Computed values

Q: What does HSE06+D3(BJ)//r²SCAN+rVV10 give for a single Sn adatom on monolayer 1T-SnS2 (unreacted with the surface) (remark: the same calculation in r2SCAN+rVV10 missed its lab check)?
A: The energy gain on adsorption of an isolated atom, E(slab) + E(free atom) − E(adatom/slab) is 2.30 eV.

Task: estimate the r²SCAN+rVV10 result for a single Mo adatom on Si(100)-(2×1), with one H on each dimer atom (including any reaction with the surface) (remark: this method missed its lab check; an atom lies within the surface; it reacts with the surface, and a lower structure may well be missing).
Answer: energy gain on adsorption of an isolated atom, E(slab) + E(free atom) − E(adatom/slab) 3.42 eV